Simulation summary

ordered Sc1.5Al0.5YN3 (space group No. 156), in the unit cell of Sc3In2AlN6 / AM05 / calculated band gap Eg: 2.44 eV